Simulation summary

Crystal	Symmetry	Case	Theory	Energy relative to the unstrained structure [meV atom⁻¹]	Tension-positive uniaxial stress [GPa]
rhombohedral K3ScCl6	No. 148	under uniaxial strain of +2.4% in the [0001] direction	r²SCAN	0.943	0.415